## hexagonal indium phosphide (space group P63mc, #186), wurtzite structure, in shear on (0001) along [1-100], other stresses relaxed
r2SCAN results
stiffness of the softest long-wavelength acoustic mode at a shear strain of 28%: 6.5 GPa